First-principles data

FeCu2Al4 intermetallic in I4/mmm by DFT-LDA (remark: doubtful: it includes the strain energy of another functional's geometry) -> energy of formation -0.3 eV/atom
NbS2 (niobium disulfide) in R-3m, isolated sheet, 1 monolayer by r²SCAN+D3(BJ) -> energy of formation -1.1 eV/atom
YNb2Ru3 intermetallic in P4/mmm by HSE06 hybrid DFT (remark: doubtful: it includes the strain energy of another functional's geometry) -> energy of formation -0.5 eV/atom
TiRh2Al3 in P4/mmm by r²SCAN+SOC -> energy of formation -0.9 eV/atom
ordered Ba0.75Sr0.25 in Cmcm by HSE06 hybrid DFT (remark: doubtful: it includes the strain energy of another functional's geometry) -> energy of formation 0.0 eV/atom
Ba2Sr3SnS6 (barium strontium tin sulfide) in C2 by r2SCAN meta-GGA -> energy of formation -2.1 eV/atom
Cd1 Cu2 Se3 Si1 Te1 in Cm by SOGGA -> energy of formation -0.3 eV/atom
ordered Cs0.5Rb0.5Ag3TeS in Cm by LAK (remark: doubtful: it includes the strain energy of another functional's geometry) -> energy of formation -0.5 eV/atom
Ag3Sn intermetallic in P6_3/mmc by r²SCAN+rVV10 -> energy of formation 0.0 eV/atom; vs experiment: Ag3Sn (ε, Pmmn): formation enthalpy -16.7 kJ/mol (298 K, nominal composition Ag0.744Sn0.256, tin solution calorimetry)
Cd5HgO6 (cadmium mercury oxide) in C2/m by r²SCAN+D3(BJ) -> energy of formation -1.1 eV/atom
Fr2NaLi3P2 in Pm by DFT (PBEsol) -> energy of formation -0.4 eV/atom
O1 P1 Rh1 Y1 in P4/nmm by WC (remark: doubtful: it includes the strain energy of another functional's geometry) -> energy of formation -2.2 eV/atom
Ag1 As1 Se1 in Pnma by WC (remark: doubtful: it includes the strain energy of another functional's geometry) -> energy of formation 0.0 eV/atom
TlHgInBr6 (thallium mercury indium bromide) in P312 by SevenNet-l3i5 (machine-learned potential) -> energy of formation -0.8 eV/atom
Ga2SnTe (gallium tin telluride) in I-42d by DFT (PBEsol) -> energy of formation -0.1 eV/atom
MgLaSn intermetallic in P4/nmm by MACE-MPA-0 (machine-learned potential) -> energy of formation -0.6 eV/atom
TaWSe4 (tantalum tungsten selenide) in Pmma, isolated sheet, 1 monolayer by HSE06 hybrid DFT (remark: doubtful: it includes the strain energy of another functional's geometry) -> energy of formation -0.8 eV/atom
LaNi4Ga6 intermetallic in P-6m2 by DFT (PBEsol) -> energy of formation -0.5 eV/atom
MgAgO2 (magnesium silver oxide) in Cmmm by revTPSS (remark: doubtful: it includes the strain energy of another functional's geometry) -> energy of formation -1.3 eV/atom
HfNb2WC4 (hafnium niobium tungsten carbide) in Cm by vdW-DF-cx -> energy of formation -0.6 eV/atom
Ba2Au in I4/mcm by PET-MAD-S 1.6 (machine-learned potential) -> energy of formation -0.6 eV/atom
AgAl4InSe8 (silver aluminum indium selenide) in P-42m by r2SCAN meta-GGA -> energy of formation -0.9 eV/atom
TaPt3Ni intermetallic in C2/c by HSE06 hybrid DFT (remark: doubtful: it includes the strain energy of another functional's geometry) -> energy of formation -0.6 eV/atom
ordered NbTe0.5Se0.5S in Pm by rev-vdW-DF2 (remark: doubtful: it includes the strain energy of another functional's geometry) -> energy of formation -0.9 eV/atom